| crystal | system | method | result |
|---|---|---|---|
| gas-phase silylation Sc(Me-amd)Cp2 + SiH4 → Sc(Me-amd)(SiH3)Cp + CpH | Me-amd: N,N'-dimethylacetamidinate | ωB97X-D3(BJ) | reacting Sc-C bond length in reactant 1 2.47 Å; Mayer bond order of the reacting Sc-C bond in the first reactant 1.74; Hirshfeld charge of Sc in the first reactant 0.42 e; r(H-Si) for the reacting bond of reactant 2 1.48 Å; Mayer bond order (MBO) of the reactive H–Si bond in the second reactant 0.96 |
| the gas-phase ligand exchange Sc(CH3)2Cl + Al(CH3)3 → Sc(CH3)3 + Al(CH3)2Cl | - | ωB97X-D3(BJ) | d(Sc–C) of the new bond in the first product 2.19 Å; Mayer bond order between the newly bonded Sc and C atoms in the first product 0.99; Hirshfeld partial charge on the Sc atom of the first product 0.80 e; Al–Cl internuclear separation for the new bond in the second-listed product 2.11 Å; Mayer bond order of the new Al-Cl bond in the second product 1.14; Hirshfeld (stockholder) charge on the second product's Al atom 0.58 e |